{"formula": "LaAuSb", "sg": "P3m1", "xc": "HSE", "Debye temperature Θ_D from the average sound velocity [K]": 236.0}
{"formula": "PbGe₃O₈", "sg": "R-3", "xc": "GGA-PBEsol", "Debye temperature Θ_D from the average sound velocity [K]": 568.2}
{"formula": "In₃BP₄", "sg": "Amm2", "xc": "GGA-PBEsol", "Debye temperature Θ_D from the average sound velocity [K]": 277.6}
{"formula": "Cd4ZnSeTe4", "sg": "I-4m2", "xc": "GGA-PBEsol", "Debye temperature Θ_D from the average sound velocity [K]": 174.1}
{"formula": "RbTlGe₂Cl₆", "sg": "R3", "xc": "HSE", "Debye temperature Θ_D from the average sound velocity [K]": 75.40}
{"formula": "BaMgTe2", "sg": "R-3m", "xc": "DFT-LDA", "Debye temperature Θ_D from the average sound velocity [K]": 206.1}
{"formula": "HfZrCo₂As₂", "sg": "P-4m2", "xc": "BEEF-vdW", "Debye temperature Θ_D from the average sound velocity [K]": 389.5}
{"formula": "CsCd4P3", "sg": "P4/mmm", "xc": "GGA-PBEsol", "Debye temperature Θ_D from the average sound velocity [K]": 203.3}